free-standing (110) slab of polar orthorhombic (Pca21) HfO2 with 8 cation layers, c-axis polarization, 2 H2O added to each side of the slab, in-plane cell area 36 Å²
functional: r2SCAN on r2SCAN+rVV10 geometries
remark: not checked against measurements; sensitive to the arrangement of H
absolute difference in E_vac between the top and bottom surfaces: 0.01 eV

free-standing (100) slab of antipolar orthorhombic (Pbca) ZrO2 with 6 cation layers, top and bottom surfaces each with 1 H2O added per 27 Å², Miller indices of the 10.1 × 5.3 × 5.1 Å cell
functional: r2SCAN+rVV10
remark: not checked against measurements; sensitive to the arrangement of H
absolute difference in E_vac between the top and bottom surfaces: 0.00 eV
ionization energy shift with respect to the bare film (referenced to the bulk band edge, average of both faces): -0.74 eV